NaAgB2Se4 (I422); PBEsol; effective mass of electrons: 0.14 m_e
MgPbZnS3 (Imm2); LDA; orientationally averaged effective hole mass (harmonic average): 0.319 m_e